[rev-vdW-DF2] HI adsorbed on silicon-terminated NiSi2(111) after deposition of 15.6 at./nm² of silicon, 1.15 nm² surface supercell (remark: an adsorbed state may be short-lived): I-H bond length within the adsorbate = 1.65 Å